According to HSE06 on r²SCAN+rVV10 geometries, an unsupported (110) nanosheet comprising 8 cationic layers of orthorhombic Pca21-ZrO2 (ε_biaxial = -3%, bare slab, polar axis ∥ [001]) (remark: not checked against measurements; it may have no barrier to the lower form; only metastable; the k-mesh can miss a band edge) has an ionisation energy (face with the higher vacuum level) of 6.60 eV, an ionisation energy (face with the lower vacuum level) of 5.70 eV, an electron affinity (face with the higher vacuum level) of 2.20 eV, an electron affinity (face with the lower vacuum level) of 1.29 eV and a calculated band gap (counting any surface states) of 4.41 eV.